## Fe4Pt3Ni in Pmmm
r²SCAN+rVV10 results
DOS near EF (about ±0.2 eV): 0.587 states/eV per atom
spin polarization near EF: -55.44 %
highest spin magnetic moment among all atomic sites: 3.233 μ_B

## AlB2-type titanium diboride in P6/mmm, uniaxial strain ε = +3.6% along [11-20]
DFT (r2SCAN) results
DOS near EF (about ±0.2 eV): 0.129 states/eV per atom
strain-induced change in total energy: 21.07 meV per atom
σ_uniaxial (tensile > 0): 21.54 GPa